DFT results

- Sr3BPO3 [P63/mmc], sulfur replacing phosphorus, 12.5% S-doped: DFT (PBEsol) (remark: doubtful: the moment doesn't fit the electron count, so bands are partly filled on this k-mesh) M_tot per cell 0.500 μB, largest local magnetic moment (spin contribution) 0.008 μB
- ordered Mg0.25Zn0.75O [Pm], neutral missing zinc atom (site 3 of 3), 32-site supercell: PBEsol+U M_tot per cell 2 μB, largest local magnetic moment (spin contribution) 0.276 μB
- rutile magnesium fluoride, neutral missing fluorine atom, 24-site supercell: DFT (PBEsol) (remark: doubtful) M_tot per cell 1 μB, largest local magnetic moment (spin contribution) 0.039 μB
- AlGa2P3 [P3m1], neutral fluorine interstitial, 24-site supercell: PBEsol+D3 (remark: doubtful) M_tot per cell 0.014 μB, largest local magnetic moment (spin contribution) 0.001 μB
- Tl3Br2I [P-6m2], neutral missing thallium atom (next to 3 Br and 3 I), 24-site supercell: SCAN (remark: doubtful: the moment doesn't fit the electron count, so bands are partly filled on this k-mesh) M_tot per cell 0.667 μB, largest local magnetic moment (spin contribution) 0.069 μB
- AlGaZnO4 [Imma], Sb substituting for Zn, 1 in 4: DFT (PBEsol) (remark: doubtful) M_tot per cell 0.466 μB, largest local magnetic moment (spin contribution) 0.044 μB
- ordered Mg0.5Cd0.5Se [P3m1], phosphorus replacing selenium (next to 1 Cd and 3 Mg), 25% P-doped: PBE+D3(BJ) (remark: doubtful) M_tot per cell 0.255 μB, largest local magnetic moment (spin contribution) 0.124 μB
- ordered MoS1.5Se0.5 [Pmn21], iron replacing molybdenum (next to 6 S), 25% Fe-doped: PBE+D3(BJ) (remark: doubtful: the moment doesn't fit the electron count, so bands are partly filled on this k-mesh) M_tot per cell 0.655 μB, largest local magnetic moment (spin contribution) 0.625 μB
- LiAlS2 [R3m], Pb substituting for Al, 1 in 7: rSCAN M_tot per cell 1 μB, largest local magnetic moment (spin contribution) 0.245 μB
- ordered Mg0.5Zn0.5O [R-3m], neutral missing zinc atom, 52-site supercell: DFT-LDA (remark: doubtful) M_tot per cell 1.921 μB
- Al2GaP3 [P3m1], silicon replacing phosphorus (next to 1 Al and 3 Ga), 16.7% Si-doped: WC (remark: doubtful) M_tot per cell 0.306 μB, largest local magnetic moment (spin contribution) 0.094 μB
- ordered Ga0.5Al0.5N [Cm], neutral missing gallium atom (site 1 of 3), 24-site supercell: PBE+D3 M_tot per cell 3 μB, largest local magnetic moment (spin contribution) 0.530 μB